When BeCo(SeO3)2 in #4 is calculated with a learned potential, the E(lowest other structure from search) − E(this crystal) after MLIP-only relaxation of both is -6 meV atom⁻¹.